Calculated properties

At the harmonic transition-state theory on optB88-vdW//rev-vdW-DF2 level, the reaction (EtCp)* + O* → cyclo[C(CH2CH2)CHCHCHCH]* + OH* on Ru(10-11) (remark: the same calculation in rev-vdW-DF2 missed its lab check on barriers) shows a base-10 logarithm of the per-site forward rate constant in s⁻¹ at 200 °C and unit coverages of -2.2, a base-10 logarithm of the per-site forward rate constant in s⁻¹ at 300 °C and unit coverages of 0.4, a base-10 logarithm of the per-site forward rate constant in s⁻¹ at 400 °C and unit coverages of 2.2 and a log10 of the reverse reaction rate per site in s⁻¹ at unit coverages and 300 °C of 3.3.
At the harmonic transition-state theory on optB88-vdW//rev-vdW-DF2 level, the reaction RhCp(CO)2* + O* → Rh(CO)2* + cyclo[CH(O)CHCHCHCH]* on Rh(111) (remark: the same calculation in rev-vdW-DF2 missed its lab check on barriers; only an estimate, as no saddle converged) shows a base-10 logarithm of the per-site forward rate constant in s⁻¹ at 200 °C and unit coverages of -7.5, a base-10 logarithm of the per-site forward rate constant in s⁻¹ at 300 °C and unit coverages of -4.0, a base-10 logarithm of the per-site forward rate constant in s⁻¹ at 400 °C and unit coverages of -1.6 and a log10 of the reverse reaction rate per site in s⁻¹ at unit coverages and 300 °C of -0.3.
According to harmonic transition-state theory on rev-vdW-DF2, CH3CH* → CH2CH* + H* on the Si-terminated (10-11) surface of hexagonal MoSi2 (remark: this method missed its lab check on barriers) has a log10 of the forward rate constant in s⁻¹ at 200 °C of 4.7, a log10 of the forward rate constant in s⁻¹ at 300 °C of 6.0, a log10 of the forward rate constant in s⁻¹ at 400 °C of 7.0 and a log10 of the reverse reaction rate per site in s⁻¹ at unit coverages and 300 °C of 6.1.
According to harmonic transition-state theory on optB88-vdW//rev-vdW-DF2, the reaction MoHCp(CO)3* + O* → MoH(cyclo[CCHCHCHCH])(CO)3* + OH* on Mo(110) (remark: the same calculation in rev-vdW-DF2 missed its lab check on barriers; a much lower path may exist) has a base-10 logarithm of the per-site forward rate constant in s⁻¹ at 200 °C and unit coverages of -17.1, a base-10 logarithm of the per-site forward rate constant in s⁻¹ at 300 °C and unit coverages of -11.7, a base-10 logarithm of the per-site forward rate constant in s⁻¹ at 400 °C and unit coverages of -7.8 and a log10 of the reverse reaction rate per site in s⁻¹ at unit coverages and 300 °C of -3.6.
According to harmonic transition-state theory on RPBE//rev-vdW-DF2, the reaction Ir(EtCp)(cod)* → Ir(cyclo[CCH2CH2CHCHCH2CH2CH])(EtCp)* + H* on Ir(111) precovered with 5.0 O per nm² (1.61 nm² cell, cod: 1,5-cyclooctadiene) (remark: the barrier may be too high, as the path starts above the reactants' lowest state; may be too fast, as any rise to the separated fragments isn't counted) has a log10 of the forward rate constant in s⁻¹ at 200 °C of -1.9, a log10 of the forward rate constant in s⁻¹ at 300 °C of 0.7 and a log10 of the forward rate constant in s⁻¹ at 400 °C of 2.6.
At the harmonic transition-state theory on RPBE//rev-vdW-DF2 level, surface decomposition of CH3CCH* to CH2CCH* + H* on the Si termination of NiSi2(111) shows a log10 of the forward rate constant in s⁻¹ at 200 °C of 2.3, a log10 of the forward rate constant in s⁻¹ at 300 °C of 4.1, a log10 of the forward rate constant in s⁻¹ at 400 °C of 5.3, a log10 of the reverse reaction rate per site in s⁻¹ at unit coverages and 300 °C of 7.9 and a log10 γ at 300 °C, γ = reaction probability per gas-surface collision of -5.8.
According to harmonic transition-state theory on rev-vdW-DF2, the reaction CH3C(CH2)NH2* → CH3C(CH2)NH* + H* on Cu(111) (remark: this method missed its lab check on barriers) has a log10 of the forward rate constant in s⁻¹ at 200 °C of 1.7, a log10 of the forward rate constant in s⁻¹ at 300 °C of 3.6, a log10 of the forward rate constant in s⁻¹ at 400 °C of 5.0, a log10 of the reverse reaction rate per site in s⁻¹ at unit coverages and 300 °C of 5.6 and a log10 γ at 300 °C, γ = reaction probability per gas-surface collision of -5.9.
At the harmonic transition-state theory on RPBE//rev-vdW-DF2 level, the reaction TiCl4* + AlCl2* → AlCl3* + TiCl3* on Al-terminated γ-TiAl(110) shows a base-10 logarithm of the per-site forward rate constant in s⁻¹ at 200 °C and unit coverages of 7.5, a base-10 logarithm of the per-site forward rate constant in s⁻¹ at 300 °C and unit coverages of 8.4 and a base-10 logarithm of the per-site forward rate constant in s⁻¹ at 400 °C and unit coverages of 9.0.
According to harmonic transition-state theory on optB88-vdW//rev-vdW-DF2, the elementary step Mo(NH)I* → Mo(NH)* + I* on β-Mo2N(001) (Mo/N termination) (remark: the same calculation in rev-vdW-DF2 missed its lab check on barriers; the program warned about an electronic state) has a log10 of the forward rate constant in s⁻¹ at 200 °C of 8.3, a log10 of the forward rate constant in s⁻¹ at 300 °C of 9.0, a log10 of the forward rate constant in s⁻¹ at 400 °C of 9.6 and a log10 of the reverse reaction rate per site in s⁻¹ at unit coverages and 300 °C of 11.2.
According to harmonic transition-state theory on RPBE//rev-vdW-DF2, surface decomposition of AlClI2* to AlClI* + I* on the Al termination of Al3Ti(110) has a log10 of the forward rate constant in s⁻¹ at 200 °C of 11.9, a log10 of the forward rate constant in s⁻¹ at 300 °C of 12.0, a log10 of the forward rate constant in s⁻¹ at 400 °C of 12.1, a log10 of the reverse reaction rate per site in s⁻¹ at unit coverages and 300 °C of 11.0 and a log10 γ at 300 °C, γ = reaction probability per gas-surface collision of 0.0.
At the harmonic transition-state theory on RPBE//rev-vdW-DF2 level, the reaction Zr(CH3)* → Zr* + CH3* on Si-terminated ZrSi2(021) (axes c < a < b) (remark: an earlier saddle may be higher) shows a log10 of the forward rate constant in s⁻¹ at 200 °C of 8.2, a log10 of the forward rate constant in s⁻¹ at 300 °C of 8.8, a log10 of the forward rate constant in s⁻¹ at 400 °C of 9.1 and a log10 of the reverse reaction rate per site in s⁻¹ at unit coverages and 300 °C of 8.9.
At the harmonic transition-state theory on RPBE//rev-vdW-DF2 level, Ta(C2H5)I4* + H* → TaI4* + C2H6* on Al-terminated Al3Ta(110) shows a base-10 logarithm of the per-site forward rate constant in s⁻¹ at 200 °C and unit coverages of 5.9, a base-10 logarithm of the per-site forward rate constant in s⁻¹ at 300 °C and unit coverages of 7.1, a base-10 logarithm of the per-site forward rate constant in s⁻¹ at 400 °C and unit coverages of 8.0 and a log10 of the reverse reaction rate per site in s⁻¹ at unit coverages and 300 °C of -11.7.
According to harmonic transition-state theory on optB88-vdW//rev-vdW-DF2, the carbon-depositing step CNC* → CN* + C* on the (111) face of nickel (remark: the same calculation in rev-vdW-DF2 missed its lab check on barriers) has a log10 of the forward rate constant in s⁻¹ at 200 °C of 7.3, a log10 of the forward rate constant in s⁻¹ at 300 °C of 8.4, a log10 of the forward rate constant in s⁻¹ at 400 °C of 9.2 and a log10 of the reverse reaction rate per site in s⁻¹ at unit coverages and 300 °C of 4.4.
According to harmonic transition-state theory on r2SCAN+rVV10//rev-vdW-DF2, the reaction PO* → O* + P* on Si-terminated CoSi2(111) (remark: the same calculation in rev-vdW-DF2 missed its lab check on barriers) has a log10 of the forward rate constant in s⁻¹ at 200 °C of 3.3, a log10 of the forward rate constant in s⁻¹ at 300 °C of 5.0, a log10 of the forward rate constant in s⁻¹ at 400 °C of 6.2 and a log10 of the reverse reaction rate per site in s⁻¹ at unit coverages and 300 °C of 9.5.
According to harmonic transition-state theory on optB88-vdW//rev-vdW-DF2, CH3NCH* → CH3N* + CH* on Si-terminated C54-TiSi2(111) (remark: the same calculation in rev-vdW-DF2 missed its lab check on barriers; the surface itself rearranges) has a log10 of the forward rate constant in s⁻¹ at 200 °C of 4.6, a log10 of the forward rate constant in s⁻¹ at 300 °C of 6.3, a log10 of the forward rate constant in s⁻¹ at 400 °C of 7.4 and a log10 of the reverse reaction rate per site in s⁻¹ at unit coverages and 300 °C of 1.9.
At the harmonic transition-state theory on rev-vdW-DF2 level, the decomposition SiHF* → SiH* + F* over Ni-terminated δ-Ni2Si(100), indexed with b < a < c (remark: this method missed its lab check on barriers) shows a log10 of the forward rate constant in s⁻¹ at 200 °C of -1.7, a log10 of the forward rate constant in s⁻¹ at 300 °C of 0.8, a log10 of the forward rate constant in s⁻¹ at 400 °C of 2.6 and a log10 of the reverse reaction rate per site in s⁻¹ at unit coverages and 300 °C of 6.4.